First-principles data

r2SCAN+SOC predicts that a neutral F interstitial in Zr2WMoS8 [Pmm2] (24-atom cell) (remark: doubtful: the cell, or its vacuum, may be too small for this result) has a density of states within about 0.4 eV of the Fermi level of 0.483 states/eV per atom.